In3P2As (C2) | GGA-PBEsol | Hill-averaged shear modulus GH 30.29 GPa | VRH-averaged elastic modulus E 78.33 GPa | ν (Hill average) 0.293 | Vickers hardness HV from an empirical formula 4.574 GPa | longitudinal sound speed in the polycrystalline material 4.516 km s⁻¹
hexagonal MnFe3 (P63/mmc, #194) | MEAM (force field) | Hill-averaged shear modulus GH 44.56 GPa | VRH-averaged elastic modulus E 122.3 GPa | elastic tensor component C11 226.9 GPa | elastic tensor component C12 144.5 GPa | elastic tensor component C13 114.8 GPa | elastic tensor component C33 239.2 GPa
monoclinic Ir2Al8Ge (C2/m, #12) | MACE-MPA-0 (machine-learned potential) | Hill-averaged shear modulus GH 70.41 GPa | VRH-averaged elastic modulus E 182.2 GPa | ν (Hill average) 0.294
cubic K3NaH4 (Pm-3m, #221) | GGA-PBEsol | Hill-averaged shear modulus GH 12.54 GPa | VRH-averaged elastic modulus E 30.13 GPa | ν (Hill average) 0.201 | longitudinal sound speed in the polycrystalline material 4.726 km s⁻¹ | polycrystalline shear wave velocity 2.891 km s⁻¹ | elastic Debye temperature θD 350.3 K
rhombohedral Co4Se3S5 (R3, #146) | SevenNet-0 (machine-learned potential) | Hill-averaged shear modulus GH 49.93 GPa | VRH-averaged elastic modulus E 129.8 GPa | frequency of the highest optical mode at Γ in the computed cell 307.3 cm^-1 | mixing energy relative to CoS2 and CoSe2 in the Pa-3 structure 21.12 meV per atom | ν (Hill average) 0.300 | longitudinal sound speed in the polycrystalline material 5.437 km s⁻¹
monoclinic W3SiGe5 (C2, #5) | PET-OMAD-S (machine-learned potential) | Hill-averaged shear modulus GH 113.6 GPa | VRH-averaged elastic modulus E 284.6 GPa | frequency of the highest optical mode at Γ in the computed cell 353.3 cm^-1 | mixing energy relative to WSi2 and WGe2 in the P6222 structure 12.82 meV per atom | ν (Hill average) 0.253 | longitudinal sound speed in the polycrystalline material 5.373 km s⁻¹
orthorhombic Al3GaSb2As2 (Amm2, #38) | GGA-PBEsol (remark: doubtful: two programs disagree under PBEsol) | Hill-averaged shear modulus GH 19.55 GPa | VRH-averaged elastic modulus E 52.54 GPa | ν (Hill average) 0.344 | Vickers hardness HV from an empirical formula 2.953 GPa | longitudinal sound speed in the polycrystalline material 4.448 km s⁻¹ | polycrystalline shear wave velocity 2.171 km s⁻¹
orthorhombic In3Al2As4Sb (Imm2, #44) | GGA-PBEsol | Hill-averaged shear modulus GH 29.00 GPa | VRH-averaged elastic modulus E 74.62 GPa | ν (Hill average) 0.286 | Vickers hardness HV from an empirical formula 4.379 GPa | longitudinal sound speed in the polycrystalline material 4.392 km s⁻¹
monoclinic CaPdGa2Si (C2, #5) | PET-OMat-S (machine-learned potential) | Hill-averaged shear modulus GH 30.10 GPa | VRH-averaged elastic modulus E 79.46 GPa | ν (Hill average) 0.320 | longitudinal sound speed in the polycrystalline material 4.519 km s⁻¹ | polycrystalline shear wave velocity 2.326 km s⁻¹ | elastic Debye temperature θD 291.9 K
tetragonal Ti2Ta5 (I4/mmm, #139) | SevenNet-l3i5 (machine-learned potential) | Hill-averaged shear modulus GH 20.14 GPa | VRH-averaged elastic modulus E 57.78 GPa | elastic tensor component C11 181.8 GPa | elastic tensor component C12 135.9 GPa | elastic tensor component C13 127.3 GPa | elastic tensor component C33 173.5 GPa
cubic KNa3H4 (Pm-3m, #221) | CHGNet 0.3.0 (machine-learned potential) | Hill-averaged shear modulus GH 9.62 GPa | VRH-averaged elastic modulus E 25.81 GPa | mixing energy relative to KH and NaH in the Fm-3m structure 32.20 meV per atom | ν (Hill average) 0.342 | longitudinal sound speed in the polycrystalline material 5.194 km s⁻¹ | polycrystalline shear wave velocity 2.546 km s⁻¹
monoclinic La2Cu2AsP (C2/m, #12) | PET-OMat-S (machine-learned potential) | Hill-averaged shear modulus GH 61.14 GPa | VRH-averaged elastic modulus E 149.6 GPa | frequency of the highest optical mode at Γ in the computed cell 319.0 cm^-1 | mixing energy relative to LaCuP and LaCuAs in the P63/mmc structure 1.377 meV per atom | ν (Hill average) 0.223 | longitudinal sound speed in the polycrystalline material 5.029 km s⁻¹
monoclinic PbCdSn2Te4 (C2/m, #12) | PET-OMat-S (machine-learned potential) | Hill-averaged shear modulus GH 13.96 GPa | VRH-averaged elastic modulus E 37.49 GPa | ν (Hill average) 0.343 | longitudinal sound speed in the polycrystalline material 2.929 km s⁻¹ | polycrystalline shear wave velocity 1.431 km s⁻¹ | elastic Debye temperature θD 150.0 K
tetragonal BaCaO2 (P4/mmm, #123) | SevenNet-0 (machine-learned potential) | Hill-averaged shear modulus GH 39.80 GPa | VRH-averaged elastic modulus E 102.8 GPa | mixing energy relative to BaO and CaO in the Fm-3m structure 202.9 meV per atom | ν (Hill average) 0.291 | longitudinal sound speed in the polycrystalline material 5.382 km s⁻¹ | polycrystalline shear wave velocity 2.924 km s⁻¹
K2Na2SeTe (P4mm) | r²SCAN | Hill-averaged shear modulus GH 11.47 GPa | VRH-averaged elastic modulus E 29.00 GPa | elastic tensor component C11 39.24 GPa | elastic tensor component C12 5.95 GPa | elastic tensor component C13 15.11 GPa | elastic tensor component C33 33.80 GPa
orthorhombic Cd8La2LiZn (Pmm2, #25) | PET-OMAD-S (machine-learned potential) | Hill-averaged shear modulus GH 20.00 GPa | VRH-averaged elastic modulus E 53.35 GPa | frequency of the highest optical mode at Γ in the computed cell 410.5 cm^-1 | ν (Hill average) 0.334 | longitudinal sound speed in the polycrystalline material 3.223 km s⁻¹ | polycrystalline shear wave velocity 1.610 km s⁻¹
Ag8InGa2 (Cm) | MACE-MPA-0 (machine-learned potential) | Hill-averaged shear modulus GH 15.80 GPa | VRH-averaged elastic modulus E 44.17 GPa | frequency of the highest optical mode at Γ in the computed cell 137.6 cm^-1 | mixing energy relative to Ag8In3 and Ag8Ga3 in the C2/m structure 2.212 meV per atom | ν (Hill average) 0.397 | longitudinal sound speed in the polycrystalline material 3.156 km s⁻¹
BaScAu (P4/nmm) | PET-OMAD-S (machine-learned potential) | Hill-averaged shear modulus GH 13.04 GPa | VRH-averaged elastic modulus E 35.30 GPa | elastic tensor component C11 59.63 GPa | elastic tensor component C12 28.14 GPa | elastic tensor component C13 32.02 GPa | elastic tensor component C33 57.34 GPa
tetragonal Y3Au2Ga (P4/mmm, #123) | PET-MAD-S 1.6 (machine-learned potential) | Hill-averaged shear modulus GH 29.20 GPa | VRH-averaged elastic modulus E 77.32 GPa | elastic tensor component C11 103.2 GPa | elastic tensor component C12 55.89 GPa | elastic tensor component C13 56.29 GPa | elastic tensor component C33 117.3 GPa
GaAl3P3Bi (R3m) | PET-OMAD-S (machine-learned potential) | Hill-averaged shear modulus GH 32.85 GPa | VRH-averaged elastic modulus E 84.66 GPa | elastic tensor component C11 117.2 GPa | elastic tensor component C12 44.63 GPa | elastic tensor component C13 39.41 GPa | elastic tensor component C33 119.0 GPa
AgInTeSe (I212121) | GGA-PBEsol | Hill-averaged shear modulus GH 14.09 GPa | VRH-averaged elastic modulus E 38.51 GPa | mixing energy relative to AgInTe2 and AgInSe2 in the I-42d structure 11.77 meV per atom | ν (Hill average) 0.367 | longitudinal sound speed in the polycrystalline material 3.362 km s⁻¹ | polycrystalline shear wave velocity 1.542 km s⁻¹
chalcopyrite silver indium telluride | LDA | Hill-averaged shear modulus GH 15.04 GPa | VRH-averaged elastic modulus E 41.18 GPa | elastic tensor component C11 64.67 GPa | elastic tensor component C12 47.39 GPa | elastic tensor component C13 46.20 GPa | elastic tensor component C33 64.45 GPa
rhombohedral LaPdAg2In4 (R-3m, #166) | MACE-MPA-0 (machine-learned potential) | Hill-averaged shear modulus GH 15.98 GPa | VRH-averaged elastic modulus E 44.11 GPa | elastic tensor component C11 98.01 GPa | elastic tensor component C12 53.17 GPa | elastic tensor component C13 43.07 GPa | elastic tensor component C33 81.08 GPa
monoclinic La3IrPt (C2/m, #12) | MACE-MPA-0 (machine-learned potential) | Hill-averaged shear modulus GH 16.92 GPa | VRH-averaged elastic modulus E 45.94 GPa | ν (Hill average) 0.358 | longitudinal sound speed in the polycrystalline material 2.995 km s⁻¹ | polycrystalline shear wave velocity 1.409 km s⁻¹ | elastic Debye temperature θD 149.8 K